Computed values

formula	case	functional	remark	E_TS − E_IS, with the adsorbed reactant as initial state [eV]
Cl loss from SiHCl3* to form SiHCl2* and Cl* on the Si-terminated (112) facet of tetragonal-phase MoSi2 already carrying 16.9 Si adatoms per nm²	slab cell with a surface area of 1.24 nm²	RPBE//rev-vdW-DF2	the surface itself rearranges; the layer rearranges into a lower form than its reference; the layer has a lower arrangement that the search missed; counts from the reactant's rearranged layer; the top may be too high, as its layer is in a higher form than the reactant's; the reactant is unbound in this method, so this means little	0.68